crystal; system; functional; remark; segregation energy from the film's middle (negative if favorable) [eV per Ba]
unsupported 6-cation-layer (001) slab cleaved from ferroelectric o-Hf0.5Zr0.5O2 (Pca21); P ∥ c, Hf/Zr layer-ordered, 1×2 supercell, passivated by 2 OH⁻ on the +P face and 2 H⁺ on the −P face, 1 Ba_Hf + 1 V_O per 53 Å², dopants in the top cation layer of the +P face; r²SCAN+rVV10; "this method missed its lab check; includes a lasting rearrangement of the host; includes a rearrangement of a face with the dopants in the middle"; -2.374